First-principles data

formula  space group  system  theory  remark  result
Ca2MnFeO5  Pnma  -  r2SCAN+U and HSE06  -  static dielectric constant 14.3
orthorhombic Ca2VO3  Immm, No. 71  -  r2SCAN+U  -  isochoric specific heat at 298 K 0.684 J/(g K)
Sm3GaO6  Cmc21  -  DFT (r2SCAN)  -  elastic constant (C11) 243 GPa; elastic constant (C12) 84.6 GPa; elastic constant (C13) 95.8 GPa; elastic constant (C22) 234 GPa; elastic constant (C23) 95.3 GPa; elastic constant (C33) 283 GPa
monoclinic YBiO3  C2/c, No. 15  -  DFT (r2SCAN)  -  vibrational free energy (50 K) 52 meV/atom; vibrational free energy (100 K) 49 meV/atom; vibrational free energy (200 K) 35 meV/atom; vibrational free energy (298 K) 13 meV/atom; vibrational free energy (600 K) -94 meV/atom; vibrational free energy (1000 K) -293 meV/atom
cervantite (antimony tetroxide)  -  free carriers (electrons)  r2SCAN + spin-orbit coupling  -  highest power factor over relaxation time (300 K) 7.0 ×10¹⁰ W/(m K² s); highest power factor over relaxation time (600 K) 16 ×10¹⁰ W/(m K² s); highest power factor over relaxation time (900 K) 25 ×10¹⁰ W/(m K² s)
Ba3Mo2O2(PO4)4  P-1  -  hybrid DFT (HSE06)  -  electronic permittivity 3.03; refractive index 1.74; birefringence 0.045; reflectance below the gap 0.073; electronic polarisability 37.8 Å³ per formula unit
trigonal BaGeTeO6  P312, No. 149  p-type transport  r2SCAN + spin-orbit coupling  -  Seebeck coefficient at 600 K (doping 1e+18 per cm³) 841 μV/K; Seebeck coefficient at 600 K (doping 1e+19 per cm³) 642 μV/K; Seebeck coefficient at 600 K (doping 1e+20 per cm³) 444 μV/K; Seebeck coefficient at 600 K (doping 1e+21 per cm³) 245 μV/K
ZnInGaO4  Cmcm  -  DFT (r2SCAN)  -  mean on site force constant (Zn) 176 N/m; mean on site force constant (In) 267 N/m; mean on site force constant (Ga) 354 N/m; mean on site force constant (O) 221 N/m
monoclinic Mn3OF5  C2/m, No. 12  -  r2SCAN+U  -  mean on site force constant (Mn) 214 N/m; mean on site force constant (O) 187 N/m; mean on site force constant (F) 94 N/m
monoclinic AgZrO(PO4)  C2/c, No. 15  -  DFT (r2SCAN)  -  highest polar longitudinal frequency 1115 cm-1
monoclinic Fe3Al2Si3O12  Cc, No. 9  -  r2SCAN+U and HSE06  signs depend on the cell's orientation  piezoelectric stress coefficient (e11) 0.12 C/m²; piezoelectric stress coefficient (e12) -0.01 C/m²; piezoelectric stress coefficient (e13) 0.10 C/m²; piezoelectric stress coefficient (e15) 0.12 C/m²; piezoelectric stress coefficient (e24) 0.00 C/m²; piezoelectric stress coefficient (e26) 0.02 C/m²
SrCu(SO4)2  P-1  -  DFT (r2SCAN)  -  isochoric specific heat at 298 K 0.577 J/(g K)